According to HSE, C on N's site next to a vacancy of B in BN (F-43m) (charge 0, spin 1, about C3v symmetry, nucleus: B with 4 N at 1.53 to 1.58 Å, 1.53 Å from the atom with the most spin, mean of 3 alike) (remark: in a test radical the isotropic part was over 25% off the all-electron value) has a principal ¹¹B hyperfine coupling constant of smallest magnitude of -5.84 MHz, a ¹¹B principal hyperfine component A2 (intermediate in magnitude) of -9.01 MHz, a ¹¹B principal hyperfine component Azz (largest in magnitude) of -9.80 MHz and a core-polarization contribution to the ¹¹B isotropic hyperfine coupling constant of 0.85 MHz.